Computed values

optB88-vdW run on W2AuAl5 (space group #123), +1.5% equibiaxial strain in (001) (remark: doubtful) finished: DOS within ~0.2 eV of EF = 0.189 states/eV per atom
AM05 run on B2 RuAl (space group Pm-3m) finished: DOS within ~0.2 eV of EF = 0.787 states/eV per atom, mean magnitude of the group velocity on the Fermi surface = 5.628 10⁵ m/s